At the G0W0 with the Bethe-Salpeter equation (from r2SCAN) level, Li<sub>2</sub>WO<sub>4</sub>·H<sub>2</sub>O (space group P2<sub>1</sub>, No. 4) shows a calculated optical gap by G0W0 and the Bethe-Salpeter equation of 5.40 eV, an energy of the lowest direct exciton by G0W0 and the Bethe-Salpeter equation of 5.48 eV and a calculated binding energy of the exciton that the optical gap counts of 2.99 eV.

According to G0W0 with the Bethe-Salpeter equation (from r2SCAN), scheelite-type SrMoO4 (space group I41/a) has a calculated optical gap by G0W0 and the Bethe-Salpeter equation of 4.41 eV, an energy of the lowest direct exciton by G0W0 and the Bethe-Salpeter equation of 4.41 eV and a calculated binding energy of the exciton that the optical gap counts of 1.81 eV.